Simulation summary

ωB97M-V/SMD//B3LYP-D4 with 12 explicit outer waters and a learned potential's vibrations predicts that the aqueous conversion of [Si(C3H2O4)(C3H3O4)(OH)(H2O)2] (octahedral, singlet, ligand bound by 3 carboxyl O, protonated at carboxyl O) to [Si(C3H3O4)2(OH)2] (tetrahedral, singlet, ligand bound by 2 carboxyl O, protonated at carboxyl O ×2) (balanced by liquid water; ligand, in any protonation state: malonate) (remark: not checked against measurements; unsure by about 10 kJ/mol) has a change in standard Gibbs free energy at 25 °C of 12.0 kJ mol⁻¹. ωB97M-V/SMD//B3LYP-D4 with no outer waters gives the aqueous conversion of [In(C6H5O2)(H2O)5]²⁺ (octahedral, singlet, ligand bound by 1 phenolic O, protonated at phenolic O) to [In(C6H5O2)(H2O)4]²⁺ (octahedral, singlet, ligand bound by 1 phenolic O and 1 phenolic OH, protonated at coordinated phenolic O) (balanced by liquid water; ligand, in any protonation state: catecholate) (remark: not checked against measurements) a change in standard Gibbs free energy at 25 °C of -4.9 kJ mol⁻¹. LC-ωPBE-D3(BJ)/SMD//B3LYP-D4 with no outer waters gives the aqueous conversion of [In(CH3N5)(OH)2(H2O)3]⁺ (distorted octahedral, singlet, ligand bound by 1 ring N, protonated at ring N) to [In(CH2N5)(OH)(H2O)5]⁺ (pentagonal bipyramidal, singlet, ligand bound by 1 ring N) (balanced by liquid water; ligand, in any protonation state: 5-aminotetrazolate) (remark: not checked against measurements) a change in standard Gibbs free energy at 25 °C of 23.2 kJ mol⁻¹. r²SCAN-D4/SMD//B3LYP-D4 with no outer waters predicts that the aqueous conversion of [Mn(HO2)2(H2O)4]⁺ (octahedral, quintet, ligand bound by 2 O, protonated at O ×2) to [Mn(HO2)(H2O2)(OH)(H2O)3]⁺ (octahedral, quintet, ligand bound by 1 O and 1 OH, protonated at O ×2 and coordinated O) (balanced by liquid water; ligand, in any protonation state: peroxide) (remark: not checked against measurements) has a change in standard Gibbs free energy at 25 °C of 21.3 kJ mol⁻¹. ωB97M-V/SMD//B3LYP-D4 with 12 explicit outer waters and a learned potential's vibrations predicts that the aqueous conversion of [Zr(C6H5O7)(OH)(H2O)4] (dodecahedral, singlet, ligand bound by 1 alcohol O and 2 carboxyl O, protonated at carboxyl O) to [Zr(C6H5O7)(OH)(H2O)3] (capped trigonal prismatic, singlet, ligand bound by 1 alcohol O and 2 carboxyl O, protonated at carboxyl O) (balanced by liquid water; ligand, in any protonation state: citrate) (remark: not checked against measurements; unsure by about 10 kJ/mol) has a change in standard Gibbs free energy at 25 °C of 1.0 kJ mol⁻¹. PBE0-D3(BJ)/SMD//B3LYP-D4 with no outer waters predicts that the aqueous conversion of [TiO(C2H6O7P2)(H2O)3] (distorted octahedral, singlet, ligand bound by 2 phosphoryl O, protonated at alcohol O and phosphoryl O ×2) to [Ti(C2H6O7P2)(OH)2(H2O)] (octahedral, singlet, ligand bound by 1 alcohol OH and 2 phosphoryl O, protonated at coordinated alcohol O and phosphoryl O ×2) (balanced by liquid water; ligand, in any protonation state: 1-hydroxyethane-1,1-diphosphonate) (remark: not checked against measurements) has a change in standard Gibbs free energy at 25 °C of 3.4 kJ mol⁻¹. PBE0-D3(BJ)/SMD//B3LYP-D4 with no outer waters predicts that the aqueous conversion of [B(H3SiO4)(OH)3]⁻ (tetrahedral, singlet, ligand bound by 1 O, protonated at O ×3) to [BO(H3SiO4)(OH)]⁻ (trigonal planar, singlet, ligand bound by 1 O, protonated at O ×3) (balanced by liquid water; ligand, in any protonation state: silicate) (remark: not checked against measurements) has a change in standard Gibbs free energy at 25 °C of 8.5 kJ mol⁻¹. ωB97M-V/SMD//B3LYP-D4 with no outer waters gives the aqueous conversion of [CuI(H2O)3] (distorted tetrahedral, singlet) to [CuI(H2O)2] (trigonal planar, singlet) (reaction balanced with liquid water) (remark: not checked against measurements) a change in standard Gibbs free energy at 25 °C of -7.5 kJ mol⁻¹. PBE0-D3(BJ)/SMD//B3LYP-D4 with no outer waters gives the aqueous conversion of [Zn(C3H4N2)2(H2O)4]²⁺ (octahedral, singlet, ligand bound by 2 ring N, protonated at ring N ×2) to [Zn(C3H4N2)2(H2O)2]²⁺ (tetrahedral, singlet, ligand bound by 2 ring N, protonated at ring N ×2) (balanced by liquid water; ligand, in any protonation state: imidazole) (remark: not checked against measurements) a change in standard Gibbs free energy at 25 °C of -13.1 kJ mol⁻¹. PBE0-D3(BJ)/SMD//B3LYP-D4 with no outer waters predicts that the aqueous conversion of [Pb(NO3)(H2O)4]⁺ (roughly square pyramidal, singlet, ligand bound by 1 O) to [Pb(NO3)(H2O)2]⁺ (pyramidal, with the ion at the apex, singlet, ligand bound by 2 O) (balanced by liquid water; ligand, in any protonation state: nitrate) (remark: not checked against measurements) has a change in standard Gibbs free energy at 25 °C of -11.7 kJ mol⁻¹. ωB97M-V/SMD//B3LYP-D4 with no outer waters predicts that the aqueous conversion of [MoO2(H3SiO4)(OH)(H2O)2] (distorted octahedral, singlet, ligand bound by 1 O, protonated at O ×3) to [MoO2(H3SiO4)(OH)] (tetrahedral, singlet, ligand bound by 1 O, protonated at O ×3) (balanced by liquid water; ligand, in any protonation state: silicate) (remark: not checked against measurements) has a change in standard Gibbs free energy at 25 °C of -11.3 kJ mol⁻¹. r²SCAN-D4/SMD//B3LYP-D4 with no outer waters predicts that the aqueous conversion of [Cu(NH2OH)2(H2O)4]²⁺ (octahedral, doublet, ligand bound by 1 O on N and 1 amine N, protonated at O on N and amine N) to [Cu(NH2OH)2(H2O)3]²⁺ (square pyramidal, doublet, ligand bound by 2 amine N, protonated at O on N ×2) (balanced by liquid water; ligand, in any protonation state: hydroxylamine) (remark: not checked against measurements) has a change in standard Gibbs free energy at 25 °C of 13.1 kJ mol⁻¹. r²SCAN-D4/SMD//B3LYP-D4 with no outer waters gives the aqueous conversion of [In(C4H5O4)(OH)(H2O)4]⁺ (octahedral, singlet, ligand bound by 1 carboxyl O, protonated at carboxyl O) to [In(C4H5O4)(OH)(H2O)3]⁺ (octahedral, singlet, ligand bound by 2 carboxyl O, protonated at carboxyl O) (balanced by liquid water; ligand, in any protonation state: succinate) (remark: not checked against measurements) a change in standard Gibbs free energy at 25 °C of 1.4 kJ mol⁻¹. LC-ωPBE-D3(BJ)/SMD//B3LYP-D4 with no outer waters gives the aqueous conversion of [MoO2(C4H4O5)(H2O)2] (distorted octahedral, singlet, ligand bound by 1 alcohol O and 1 carboxyl O, protonated at carboxyl O) to [MoO2(C4H5O5)(OH)] (octahedral, singlet, ligand bound by 1 alcohol OH and 2 carboxyl O, protonated at carboxyl O and coordinated alcohol O) (balanced by liquid water; ligand, in any protonation state: L-malate) (remark: not checked against measurements) a change in standard Gibbs free energy at 25 °C of -11.0 kJ mol⁻¹. PBE0-D3(BJ)/SMD//B3LYP-D4 with no outer waters predicts that the aqueous conversion of [Co(HPO4)(H2O)5] (octahedral, quartet, ligand bound by 1 phosphoryl O, protonated at phosphoryl O) to [Co(HPO4)(H2O)4] (square pyramidal, quartet, ligand bound by 1 phosphoryl O, protonated at phosphoryl O) (balanced by liquid water; ligand, in any protonation state: phosphate) (remark: not checked against measurements; a structure keeps a stray imaginary mode) has a change in standard Gibbs free energy at 25 °C of 13.6 kJ mol⁻¹. r²SCAN-D4/SMD//B3LYP-D4 with no outer waters predicts that the aqueous conversion of [Ti(C6H4O2)2(H2O)2] (distorted octahedral, singlet, ligand bound by 4 phenolic O) to [Ti(C6H4O2)(C6H5O2)(OH)(H2O)2] (octahedral, singlet, ligand bound by 3 phenolic O, protonated at phenolic O) (balanced by liquid water; ligand, in any protonation state: catecholate) (remark: not checked against measurements) has a change in standard Gibbs free energy at 25 °C of 12.4 kJ mol⁻¹. PBE0-D3(BJ)/SMD//B3LYP-D4 with no outer waters gives the aqueous conversion of [In(N2H5)(OH)(H2O)4]³⁺ (octahedral, singlet, ligand bound by 1 amine N, protonated at amine N) to [In(N2H4)(H2O)5]³⁺ (octahedral, singlet, ligand bound by 1 amine N) (balanced by liquid water; ligand, in any protonation state: hydrazine) (remark: not checked against measurements) a change in standard Gibbs free energy at 25 °C of -8.8 kJ mol⁻¹. LC-ωPBE-D3(BJ)/SMD//B3LYP-D4 with no outer waters predicts that the aqueous conversion of [Ru(C2H5O7P2)(H2O)4] (octahedral, doublet, ligand bound by 2 phosphoryl O, protonated at alcohol O and phosphoryl O) to [Ru(C2H6O7P2)(OH)(H2O)3] (octahedral, doublet, ligand bound by 2 phosphoryl O, protonated at alcohol O and phosphoryl O ×2) (balanced by liquid water; ligand, in any protonation state: 1-hydroxyethane-1,1-diphosphonate) (remark: not checked against measurements) has a change in standard Gibbs free energy at 25 °C of 5.0 kJ mol⁻¹. r²SCAN-D4/SMD//B3LYP-D4 with no outer waters gives the aqueous conversion of [WO2(HPO4)(OH)(H2O)2]⁻ (distorted octahedral, singlet, ligand bound by 1 phosphoryl O, protonated at phosphoryl O) to [WO2(HPO4)(OH)(H2O)]⁻ (octahedral, singlet, ligand bound by 2 phosphoryl O, protonated at phosphoryl O) (balanced by liquid water; ligand, in any protonation state: phosphate) (remark: not checked against measurements) a change in standard Gibbs free energy at 25 °C of -1.7 kJ mol⁻¹. LC-ωPBE-D3(BJ)/SMD//B3LYP-D4 with no outer waters gives the aqueous conversion of [Nb(O2)2(OH)(H2O)3] (distorted dodecahedral, singlet, ligand bound by 4 O) to [Nb(HO2)(O2)(OH)2(H2O)] (pentagonal bipyramidal, singlet, ligand bound by 3 O and 1 OH, protonated at coordinated O) (balanced by liquid water; ligand, in any protonation state: peroxide) (remark: not checked against measurements) a change in standard Gibbs free energy at 25 °C of -2.3 kJ mol⁻¹. r²SCAN-D4/SMD//B3LYP-D4 with no outer waters gives the aqueous conversion of [Co(C2O4)2(H2O)2]²⁻ (octahedral, quartet, ligand bound by 4 carboxyl O) to [Co(C2O4)2(H2O)]²⁻ (trigonal bipyramidal, quartet, ligand bound by 4 carboxyl O) (balanced by liquid water; ligand, in any protonation state: oxalate) (remark: not checked against measurements) a change in standard Gibbs free energy at 25 °C of 9.2 kJ mol⁻¹. r²SCAN-D4/SMD//B3LYP-D4 with no outer waters predicts that the aqueous conversion of [Co(NH2OH)2(H2O)4]²⁺ (octahedral, quartet, ligand bound by 1 O on N and 1 amine N, protonated at O on N and amine N) to [Co(NH2OH)2(H2O)3]²⁺ (square pyramidal, quartet, ligand bound by 1 O on N and 1 amine N, protonated at O on N and amine N) (balanced by liquid water; ligand, in any protonation state: hydroxylamine) (remark: not checked against measurements) has a change in standard Gibbs free energy at 25 °C of 24.5 kJ mol⁻¹. PBE0-D3(BJ)/SMD//B3LYP-D4 with no outer waters gives the aqueous conversion of [MoO(NH3)(OH)3(H2O)] (distorted octahedral, doublet) to [MoO(NH3)(OH)3] (trigonal bipyramidal, doublet) (reaction balanced with liquid water) (remark: not checked against measurements) a change in standard Gibbs free energy at 25 °C of -10.1 kJ mol⁻¹. LC-ωPBE-D3(BJ)/SMD//B3LYP-D4 with no outer waters gives the aqueous conversion of [Cu(HSO4)(H2O)3] (distorted seesaw, singlet, ligand bound by 1 sulfuryl O, protonated at sulfuryl O) to [Cu(HSO4)(H2O)2] (T-shaped, singlet, ligand bound by 1 sulfuryl O, protonated at sulfuryl O) (balanced by liquid water; ligand, in any protonation state: sulfate) (remark: not checked against measurements) a change in standard Gibbs free energy at 25 °C of -4.7 kJ mol⁻¹. ωB97M-V/SMD//B3LYP-D4 with 12 explicit outer waters and a learned potential's vibrations gives the aqueous conversion of [Ru(C4H4O6)(H2O)3] (octahedral, singlet, ligand bound by 1 alcohol OH and 2 carboxyl O, protonated at alcohol O and coordinated alcohol O) to [Ru(C4H4O6)(H2O)5] (octahedral, singlet, ligand bound by 1 carboxyl O, protonated at alcohol O ×2) (balanced by liquid water; ligand, in any protonation state: L-tartrate) (remark: not checked against measurements; unsure by about 10 kJ/mol; a structure keeps a stray imaginary mode) a change in standard Gibbs free energy at 25 °C of 5.0 kJ mol⁻¹. ωB97M-V/SMD//B3LYP-D4 with no outer waters gives the aqueous conversion of [SnF(H2O)3]⁺ (distorted seesaw, singlet) to [SnF(H2O)2]⁺ (trigonal pyramidal, singlet) (balanced by liquid water) (remark: not checked against measurements) a change in standard Gibbs free energy at 25 °C of 3.0 kJ mol⁻¹. LC-ωPBE-D3(BJ)/SMD//B3LYP-D4 with no outer waters gives the aqueous conversion of [In(NH3)4(H2O)2]³⁺ (octahedral, singlet) to [In(NH3)4(H2O)]³⁺ (trigonal bipyramidal, singlet) (reaction balanced with liquid water) (remark: not checked against measurements) a change in standard Gibbs free energy at 25 °C of 17.4 kJ mol⁻¹. PBE0-D3(BJ)/SMD//B3LYP-D4 with no outer waters predicts that the aqueous conversion of [VO2(H3PO4)(H2O)3]⁺ (distorted octahedral, singlet, ligand bound by 1 phosphoryl O, protonated at phosphoryl O ×3) to [VO2(H3PO4)(H2O)2]⁺ (trigonal bipyramidal, singlet, ligand bound by 1 phosphoryl O, protonated at phosphoryl O ×3) (balanced by liquid water; ligand, in any protonation state: phosphate) (remark: not checked against measurements) has a change in standard Gibbs free energy at 25 °C of 0.2 kJ mol⁻¹. ωB97M-V/SMD//B3LYP-D4 with 12 explicit outer waters and a learned potential's vibrations gives the aqueous conversion of [Ca(OH)(H2O)6]⁺ (capped trigonal prismatic, singlet) to [Ca(OH)(H2O)7]⁺ (dodecahedral, singlet) (reaction balanced with liquid water) (remark: not checked against measurements; unsure by about 10 kJ/mol) a change in standard Gibbs free energy at 25 °C of 16.0 kJ mol⁻¹. LC-ωPBE-D3(BJ)/SMD//B3LYP-D4 with no outer waters predicts that the aqueous conversion of [Bi(H2O2)(OH)(H2O)4]²⁺ (distorted pentagonal pyramidal, singlet, ligand bound by 1 OH, protonated at O and coordinated O) to [Bi(HO2)(H2O)7]²⁺ (dodecahedral, singlet, ligand bound by 1 O, protonated at O) (balanced by liquid water; ligand, in any protonation state: peroxide) (remark: not checked against measurements) has a change in standard Gibbs free energy at 25 °C of 15.8 kJ mol⁻¹. r²SCAN-D4/SMD//B3LYP-D4 with no outer waters gives the aqueous conversion of [Co(H2O)6]²⁺ (octahedral, quartet) to [Co(H2O)5]²⁺ (trigonal bipyramidal, quartet) (reaction balanced with liquid water) (remark: not checked against measurements) a change in standard Gibbs free energy at 25 °C of 29.8 kJ mol⁻¹. ωB97M-V/SMD//B3LYP-D4 with no outer waters predicts that the aqueous conversion of [Ce(HO2)(H2O)7]³⁺ (distorted capped square antiprismatic, singlet, ligand bound by 1 O and 1 OH, protonated at coordinated O) to [Ce(HO2)(H2O)6]³⁺ (square antiprismatic, singlet, ligand bound by 1 O and 1 OH, protonated at coordinated O) (balanced by liquid water; ligand, in any protonation state: peroxide) (remark: not checked against measurements) has a change in standard Gibbs free energy at 25 °C of 8.5 kJ mol⁻¹.